Computed values

## V8C7 (P4332)
r2SCAN results
second-order elastic constant C11: 539 GPa
second-order elastic constant C12: 123 GPa
second-order elastic constant C44: 178 GPa
experiment: C11 = 527 GPa, C12 = 105 GPa, C44 = 159 GPa